Calculations on a Zr_La center (next to 4 Ag, 6 La and 4 Zn) in tetragonal La4AgZn3 (space group No. 123) (site fraction 1/16) with PET-OMat-S (machine-learned potential) yield a ΔE_sub of 0.74 eV.
Calculations on a F_N center (site 2 of 2) in hexagonal Ta5CN4 (space group No. 187) (site fraction 1/16) with GGA-PBEsol yield a ΔE_sub of 2.37 eV.
With r2SCAN+D3(BJ), we obtain for a La_Hf center in trigonal HfZr2S4Se2 (space group No. 156) (site fraction 1/4) (remark: doubtful) a ΔE_sub of 0.97 eV.
With MS0, we obtain for a Cu_Ti center in Ruddlesden-Popper Sr2TiO4 (space group No. 139) (site fraction 1/5) (remark: doubtful: it includes the strain energy of another functional's geometry) a ΔE_sub of 9.62 eV.
With r²SCAN, we obtain for As substituting for P (site 2 of 3) in SrP2 (space group P21/c) (1 in 24) a ΔE_sub of 0.12 eV.
With MACE-MPA-0 (machine-learned potential), we obtain for a Sb_Te center (site 1 of 4) in orthorhombic ordered Mg0.125Cd0.875Te (space group No. 42) (site fraction 1/24) a ΔE_sub of 1.06 eV.
Calculations on Ga substituting for Si in Sr2AgGeSi2 (space group Fmmm) (1 in 8) with PET-OMAD-S (machine-learned potential) yield a ΔE_sub of 0.07 eV.
Calculations on a Ta_Zr center (4-fold site) in orthorhombic Zr4GaC2 (space group No. 63) (site fraction 1/24) with rev-vdW-DF2 (remark: doubtful: it includes the strain energy of another functional's geometry) yield a ΔE_sub of 0.93 eV.
Calculations on a Sn_Sb center (4-fold site) in orthorhombic Sr2Ir4InSb3 (space group No. 21) (site fraction 1/9) with SOGGA11 (remark: doubtful: it includes the strain energy of another functional's geometry) yield a ΔE_sub of 0.05 eV.
With GGA-PBEsol, we obtain for a Mo_Nb center (site 1 of 3) in trigonal Nb3V2C2N3 (space group No. 156) (site fraction 1/12) a ΔE_sub of 0.16 eV.
With r2SCAN+SOC, we obtain for a Ge_C center in hexagonal Zr4RuAlC2 (space group No. 187) (site fraction 1/8) a ΔE_sub of 2.99 eV.
With r²SCAN, we obtain for Al-site vanadium (next to 6 Al and 6 Co) in hexagonal Co2Al5 (space group No. 194) (site fraction 1/20) a ΔE_sub of 0.66 eV.